{"compound": "Mo₅SrO₈", "space_group": "#14", "system": "gap: HSE06, wavelength: 1000, pitch: 450, height: 499", "method": "Meep, on r2SCAN with the gap of HSE06", "metalens zone efficiency at 1000 nm [%]": 11.2}